First-principles data

formula	space group	method	DOS within ~0.2 eV of EF [states/eV per atom]
W₃Ta₅	No. 35	LDA	0.877